First-principles data

GaBiSb2Se6 in P1, 1 + 1 superlattice by DFT (PBE) -> mean Ga–neighbor distance (3 nearest neighbors) 2.432 Å